| compound | case | functional | remark | adsorbed-product state energy with respect to the isolated reactants [eV] | reaction energy from the separated reactants to the separated products [eV] |
|---|---|---|---|---|---|
| amorphous HfO$_{2}$ film surface with an areal OH density of 6.7/nm² | reaction O-H* + Hf(NMe2)4 → O-Hf(NMe2)3* + HNMe2 (Hf(NMe2)4 = tetrakis(dimethylamido)hafnium) at a full inhibitor layer of HCOOH (bound by HCOOH + OH* → CHO2* + H2O; 6.7 per nm²), less one molecule per cell,, surface cell area 1.19 nm² | HSE06-D3(BJ)//r2SCAN+rVV10 | not checked against measurements; one patch of a glass that a learned potential made; other bonds change too; the inhibitors move aside, over an unknown barrier | -1.32 | -0.96 |